Calculated properties

Compound, Space group, Theory, Volume per atom [Å³ per atom]
Al2SiTe, I-42d, HSE06, 26.3